DFT results

## fluorinated m-HfO2(-111) with 18.3 F/nm², ligand transfer F* + SiF2Cl2 → Cl* + SiF3Cl, which hands Cl to a top Hf atom (originally bonded to 5 F and 3 O), surface unit cell of 1.31 nm²
ωB97M-V//r2SCAN+rVV10 results
remark: r2SCAN+rVV10 missed its lab check on barriers; other bonds change too; the barrier may be largely the molecule's release from another site; the product has a lower form; the starting site has a lower form; the surface is metastable, as it has a lower form
overall barrier (largest rise from any state to a later one, desorption included): 1.26 eV

## outward migration of sulfur at the Ru(10-15) stepped surface, 1.0 at./nm² of S, subsurface-to-surface migration between the most stable sites, starting depth up to 2.15 Å
BEEF-vdW on rescaled rev-vdW-DF2 geometries results
remark: not checked against measurements; a host atom moved far off its site; metastable, as a structure with a displaced host atom lies lower; the saddle leads to a state with a displaced host atom
overall barrier (without zero-point energy): 0.63 eV

## α-cristobalite SiO2(101) with 4.9 single silanols per nm², reaction O-SiH2(NHtBu)* + O → O-SiH(NHtBu)* + OH (hydrogen abstraction by a radical; following O-H* + SiH2(NHtBu)2 → O-SiH2(NHtBu)* + tBuNH2; the grafted Si is bonded to one O of the surface), 1.63 nm² cell
rev-vdW-DF2//r2SCAN+rVV10 results
remark: not checked against measurements; no saddle was found
overall barrier (largest rise from any state to a later one, desorption included): 0.27 eV